Computed values

4H-SiC (P63mc), As on Si's site next to P on Si's site, 4H polytype, charge 0, Cs symmetry | r2SCAN meta-GGA (remark: the structure may be metastable in r2SCAN) | d_min(P–C) at the defect: 1.681 angstrom | total spin magnetic moment: 0 μB